Simulation summary

| compound | symmetry | theory | minimum vertical gap E_g,dir in qsGW [eV] |
|---|---|---|---|
| Hg3S2F2 | I213 | QSGW | 4.22 |
| anti-Ruddlesden-Popper Sr4P2O | I4/mmm | QSGW | 2.88 |